{"compound": "NiCl2(10-14) facet", "system": "top Ni atom (originally bonded to 5 Cl) carrying 2 OiPr (the surface has 2 Cl fewer), 1.44 nm² surface cell", "method": "r²SCAN+rVV10", "Bader charge of the Ni atom [e]": 1.19, "total Bader charge of the ligands [e]": -1.16, "Ni atom outward displacement [Å]": 0.04, "shortest Ni-surface bond distance, d_min [Å]": 2.32, "N_b(Ni–surface), remaining": 3}